First-principles data

Sr2MnS2F2 (P-4m2) by r2SCAN meta-GGA → ΔE$_f$ -2.8 eV per atom